First-principles data

Formula; Space group; Case; Theory; Remark; Result
Cl_O defect in amorphous InGaZnO4; -; on a host O site, original nearest neighbours Ga (1.83 Å), Ga (1.85 Å) and Zn (1.96 Å); HSE06 hybrid DFT; "a learned potential made the glass; not checked against measurements; one site in one model"; "reaction energy of filling the O vacancy (negative if favourable) (from ½Cl2, charge 0 when empty and +1 when filled, Fermi level at the conduction band minimum) -1.92 eV; reaction energy of filling the O vacancy (negative if favourable) (from ½Cl2, charge +2 when empty and +1 when filled, Fermi level at the conduction band minimum) -1.98 eV"
gas-phase dissociative electron attachment e⁻ + Hf(OMe)4(NHMe2) → Hf(OMe)4⁻ + HNMe2; -; -; ωB97M-V//ωB97X-D3(BJ); not checked against measurements; thermochemical threshold energy at 0 K 1.56 eV
lithium iridium boride LiIrB; Fddd, no. 70; structure optimized with r2SCAN, axes chosen so that c > b > a; PBEsol + Boltzmann transport with a constant mean free path; the same calculation in r2SCAN missed its lab check; "apparent carrier density from the size of the mean Hall coefficient at 295 K 1.52 ×10²² cm⁻³; Hall mobility at 295 K per nm of mean free path 0.739 cm²/(V s)"
free-standing (111) slab of polar orthorhombic (Pca21) HfO2 with 2 cation layers; -; polar axis [001], no adsorbates; HSE06 on r2SCAN+rVV10 geometries; not checked against measurements; "energy of the crystal that it was cut from relative to the bulk monoclinic (P21/c) phase 72.4 meV per cation; vacuum level at the polarization's positive face minus that at its negative face -0.88 eV"
an isolated pair of neutral He and Ir atoms; -; lowest electronic state found, head-on collision, by centre-of-mass energy; scalar-relativistic r2SCAN; "not checked against measurements; lacks spin-orbit coupling, which matters here"; "distance of closest approach (at 1 eV) 1.636 Å; distance of closest approach (at 3 eV) 1.310 Å; distance of closest approach (at 10 eV) 1.089 Å; distance of closest approach (at 30 eV) 0.887 Å; distance of closest approach (at 100 eV) 0.661 Å"
gas-phase dissociative electron attachment e⁻ + RhCp(CO)2 → Rh(CO)2⁻ + Cp; -; -; r2SCAN-D4//ωB97X-D3(BJ); not checked against measurements; thermochemical threshold energy at 0 K 1.50 eV
W (110), bare; -; "reaction MoCl5 → MoCl4* + Cl* at a full inhibitor layer of CF3COOH (bound by CF3COOH → C2OF3* + O* + ½ H2; 3.4 per nm²), surface cell area 1.48 nm²"; r2SCAN+rVV10; "not checked against measurements; from a constrained structure, not a true saddle"; "transition-state energy (relative to the separated reactants) -1.39 eV; shift of the transition-state energy by the inhibitor (inhibited less uninhibited surface, each at its best site) 5.37 eV"
SiO2 on polar 4H-SiC surfaces; -; "C atom (bonded to 1 C at 1.47 Å and 3 Si at 1.83 to 1.92 Å; bonded to the added C; 3.4 Å into the 4H-SiC from the interface at the C face (000-1) of 4H-SiC) at interstitial C (charge -1; spin moment 1 μB; 2.2 Å into the 4H-SiC from the interface at the C face (000-1) of 4H-SiC) in a stack"; HSE06 hybrid DFT; one small model of the interface; intrinsic-atomic-orbital (IAO) charge of C (ground state) -0.80 e